DFT results

orthorhombic MoBr₂F₂ (Cmce) by r2SCAN+rVV10 → ΔHf -1.61 eV/atom